Calculated properties

rock-salt magnesium oxide, P_O, ground-state configuration in each charge state by HSE06 (remark: not checked against measurements) -> elastic dipole P at charge -1, Fermi level at the valence band maximum, with Pij = P δij (positive for expansion of the host) 25.8 eV
osbornite (titanium nitride), Li_Ti by RPBE (remark: not checked against measurements) -> diagonal component of the isotropic elastic dipole tensor, P11 = P22 = P33 (positive for lattice expansion) -3.4 eV
C (Fd-3m), Rh on C's site, in its lowest form at each charge by r2SCAN -> elastic dipole P at charge +1, Fermi level at the valence band maximum, with Pij = P δij (positive for expansion of the host) 33.4 eV
B2 ruthenium aluminide, Fe_Ru by RPBE (remark: not checked against measurements) -> diagonal component of the isotropic elastic dipole tensor, P11 = P22 = P33 (positive for lattice expansion) -0.5 eV
zinc-blende indium phosphide, O_P, ground-state configuration in each charge state by DD-r²SCAN -> triply degenerate eigenvalue of the elastic dipole tensor (q = 0, > 0 for dilatation of the crystal) -8.5 eV
cubic Y2O3 (Ia-3), interstitial Na, in the lowest form on its migration path by PBEsol (remark: a rival form or path lies close; not checked against measurements) -> elastic dipole P at charge +1, Fermi level at the valence band maximum, with Pij = P δij (positive for expansion of the host) 6.5 eV
fcc gold, F_i, at the energy minimum of the migration path by r2SCAN (remark: the same calculation in PBEsol missed its lab check) -> diagonal component of the isotropic elastic dipole tensor, P11 = P22 = P33 (positive for lattice expansion) 17.9 eV
zinc-blende gallium arsenide (F-43m), Ge_As, ground-state configuration in each charge state by DD-r²SCAN -> elastic dipole P at charge -1, Fermi level at the valence band maximum, with Pij = P δij (positive for expansion of the host) 0.7 eV